Simulation summary

When Cs2SCl4Br2 (space group I4/mmm) is calculated with r²SCAN+D3(BJ)-ATM, the average electronic part of the relative permittivity is 3.564, the n<sub>avg</sub> (long-wavelength limit, mean over directions) is 1.888 and the optical anisotropy Δn (n<sub>e</sub> − n<sub>o</sub>) is 0.116.

When AlBPSb (space group P3m1) is calculated with PBEsol (remark: doubtful), the average electronic part of the relative permittivity is 10.73 and the n<sub>avg</sub> (long-wavelength limit, mean over directions) is 3.276.